Calculated properties

Formula, Space group, Method, Result
YNi₄Sn, F4̄3m, DFT-r2SCAN, total DOS at the Fermi energy calculated with SOC 0.82 per eV per atom
Hf3Ti2Pt3, P63/mcm, DFT-r2SCAN, formation energy from the elements -1.0 eV per atom